DFT results

| formula | space group | functional | remark | result | experiment |
|---|---|---|---|---|---|
| monoclinic lithium carbonate | - | HSE06 | - | ε_inf 2.30; refraction index 1.52; optical birefringence 0.140; normal-incidence reflectivity from ε∞ 0.042; αel 4.16 Å³ per formula unit | refractive index = 1.43 (monoclinic, at 589 nm, lower of two listed values) |
| orthorhombic SrV3O7 | Pnma, orthorhombic | PBEsol+U | without LO-TO splitting | maximum zone-center phonon frequency (no LO-TO splitting) 1047 cm-1 | - |
| orthorhombic Cu2ZnSiTe2S2 | Fmm2, orthorhombic | r2SCAN | - | root-mean-square displacement of copper atoms along a at 298 K 0.130 angstrom; rms displacement u_rms of Cu along [010] at T = 298 K 0.121 angstrom; u_rms of Cu along c at 298 K 0.126 angstrom; root-mean-square displacement of zinc atoms along a at 298 K 0.140 angstrom; rms displacement u_rms of Zn along [010] at T = 298 K 0.108 angstrom; u_rms of Zn along c at 298 K 0.120 angstrom | - |
| tetragonal MgInGaSe4 | I-4, tetragonal | r2SCAN+rVV10 and r2SCAN | - | most intense Raman peak 128 cm-1; area % of the strongest Raman peak 46; differential Raman cross section per unit volume of the strongest line 1900 ×10⁻⁹ per cm per sr; sum of the scattering efficiencies of all Raman lines 4200 ×10⁻⁹ per cm per sr; isotropic average of the electronic dielectric tensor 5.80 | - |